First-principles data

## Ge(110) surface with Cl termination, reaction P(SiH3)3(g) + Cl* → P(SiH3)2* + SiH3Cl(g) (exchange with a surface group; the two bonds swap partners) at a surface Ge atom, 1.36 nm² surface cell
ωB97M-V//r2SCAN+rVV10 results
remark: not checked against measurements; includes the strain of a crowded layer
ΔE_ads before reaction (negative if bound): -0.45 eV
reaction energy ΔE, separated reactants → separated products: -0.16 eV
energy of the adsorbed products relative to the separated reactants, before desorption: 1.59 eV

## uncovered (110) surface of TiO₂ in the rutile structure, ligand transfer O* + SOCl2 → O-SOCl* + Cl*, which hands Cl to a top Ti atom (originally bonded to 5 O), 1.15 nm² surface cell
rev-vdW-DF2//r2SCAN+rVV10 results
remark: not checked against measurements; sensitive to the slab's thickness
adsorption energy of the reactant in the initial state, negative when bound: -0.84 eV
reaction energy relative to the separated reactants: -1.72 eV

## Cl-covered Si(001)-2×1, reaction SiCl2(g) + Cl* → SiCl3* (insertion in a surface bond) at a surface Ge atom next to Ge, 2.36 nm² cell
HSE06-D3(BJ)//r2SCAN+rVV10 results
remark: not checked against measurements
ΔE_ads before reaction (negative if bound): -0.41 eV
reaction energy from separated reactants to product: -2.11 eV

## (110)-oriented silicon in which every top surface atom carries one H atom, etch step (*Si)(*SiH)2SiH + HBr(g) → (*Si)(*SiH)2SiBr + H2(g) (HBr replacing H), 1.25 nm² surface cell
HSE06-D3(BJ)//r2SCAN+rVV10 with a ωB97M-V cluster correction results
remark: not checked against measurements
energy of adsorption before reaction (negative = favourable): -0.12 eV
overall reaction energy (isolated reactants to isolated products): -0.90 eV
reaction energy before product desorption (relative to isolated reactants): -0.18 eV

## H-precovered 4H-SiC(0001) surface with bilayer steps, bare only where the reaction needs open sites, reaction Al(CH3)3(g) → Al(CH3)2* + CH3* (dissociative adsorption; Al(CH3)2 goes to the C atom and CH3 to the Si atom) at an atom of a step's edge and the lower terrace's nearest (bare C and bare Si), 2.62 nm² surface cell
RPBE//r2SCAN+rVV10 results
remark: not checked against measurements
ΔE_ads before reaction (negative if bound): 0.21 eV
reaction energy from separated reactants to product: -2.23 eV

## a-SiO₂ with 4.1 surface OH sites per nm², etch step (*O)3SiCl + Cl2(g) → (*O)2SiCl2 + *OCl (Cl2 breaking the Si-O back bond), reaction site: Si, initial bonds to O: 1.61, 1.63 and 1.64 Å, to Cl: 2.01 Å, bond broken: 1.64 Å, cell area: 1.45 nm²
HSE06-D3(BJ)//r2SCAN+rVV10 results
remark: not checked against measurements; one patch of a glass that a learned potential made; one site of one small amorphous model; the surface is metastable, as it has a lower form
energy of adsorption before reaction (negative = favourable): -0.49 eV
product energy relative to the separated reactants: 0.32 eV
E(product) − E(separated reactants) at the best site found: -0.23 eV

## β-Si3N4(0001) with 6.0 NH2 and 6.0 NH per nm², reaction N-H* + SiH(NMe2)3 → N-SiH(NMe2)2* + HNMe2 (first ligand exchange), 1.50 nm² cell
RPBE//r2SCAN+rVV10 results
remark: not checked against measurements
ΔE_ads before reaction (negative if bound): 0.31 eV
reaction energy ΔE, separated reactants → separated products: 0.23 eV
energy of the adsorbed products relative to the separated reactants, before desorption: 0.36 eV
desorption energy of the gaseous product: -0.14 eV

## hydroxylated β-Ga2O3(010), with 5.8 terminal OH and 5.8 bridging OH per nm², reaction O-ZnEt* + H2O → O-Zn(OH)* + C2H6 (co-reactant's ligand exchange; following O-H* + ZnEt2 → O-ZnEt* + C2H6; the grafted Zn is bonded to one O and two OH of the surface), 1.37 nm² cell
HSE06-D3(BJ)//r2SCAN+rVV10 results
remark: not checked against measurements
ΔE_ads before reaction (negative if bound): -0.78 eV
reaction energy ΔE, separated reactants → separated products: -1.00 eV
reaction energy from separated reactants to separated products, best site found: -1.13 eV
energy of the adsorbed products relative to the separated reactants, before desorption: -1.23 eV
desorption energy of the gaseous product: 0.23 eV